Simulation summary

formula; symmetry; system; theory; result
HfPd4Al3; R-3m; -2% biaxial strain in the (0001) plane; r2SCAN; "electronic density of states near the Fermi level (within about 0.2 eV) 0.480 states/eV per atom; ΔE vs. the undeformed cell 8.163 meV/atom; avg. in-plane stress (+ = tension) -4.175 GPa"
Y6NiGe2 (yttrium nickel germanide); P-62m; +2% biaxial strain in the (10-10) plane; HSE06; electronic density of states near the Fermi level (within about 0.2 eV) 0.907 states/eV per atom